{"formula": "(110) cubic Ra2LaOsO6 surface", "sg": "#225", "case": "6.1 Å film", "xc": "PBEsol+SOC", "remark": "not the ground state; doubtful: it includes the strain energy of another functional's geometry", "surface energy [J/m2]": 1.07}
{"formula": "(101) scheelite-type lutetium vanadate surface", "sg": "#88", "case": "9.0 Å film", "xc": "r²SCAN+D3(BJ)-ATM", "remark": "doubtful: it includes the strain energy of another functional's geometry", "surface energy [J/m2]": 1.26}
{"formula": "(100) orthorhombic Rh3Ga surface", "sg": "#59", "case": "4.4 Å film", "xc": "r²SCAN", "surface energy [J/m2]": 1.69}
{"formula": "(010) orthorhombic MnCr2TaO8 surface", "sg": "#65", "case": "9.6 Å film", "xc": "LDA", "remark": "not the ground state; doubtful: it includes the strain energy of another functional's geometry", "surface energy [J/m2]": 1.14}
{"formula": "(10-10) hexagonal K2NaBi surface", "sg": "#194", "case": "4.9 Å film", "xc": "r²SCAN", "surface energy [J/m2]": 0.29}
{"formula": "TiAuZn2", "sg": "F-43m", "case": "(110) surface, 8.8 Å film", "xc": "GGA-PBEsol", "surface energy [J/m2]": 1.42}
{"formula": "(010) triclinic Mg2Ta2O7 surface", "sg": "#2", "case": "15.4 Å film", "xc": "GGA-PBEsol", "surface energy [J/m2]": 0.89}
{"formula": "(100) tetragonal LaNiSiN surface", "sg": "#129", "case": "3.8 Å film", "xc": "r²SCAN", "surface energy [J/m2]": 1.41}
{"formula": "(100) tetragonal Cs2SnCl2At2 surface", "sg": "#139", "case": "13.9 Å film", "xc": "TM", "remark": "doubtful: it includes the strain energy of another functional's geometry", "surface energy [J/m2]": 0.18}
{"formula": "(11-20) hexagonal Ni6In2SnSb surface", "sg": "#187", "case": "4.1 Å film", "xc": "GGA-PBEsol", "surface energy [J/m2]": 1.23}
{"formula": "(010) monoclinic CsMgInAs2 surface", "sg": "#12", "case": "4.4 Å film", "xc": "MS0", "remark": "doubtful: it includes the strain energy of another functional's geometry", "surface energy [J/m2]": 0.41}
{"formula": "HfO2", "sg": "Pbcn", "case": "(001) surface, 10.4 Å film", "xc": "r²SCAN+D3(BJ)", "surface energy [J/m2]": 1.94}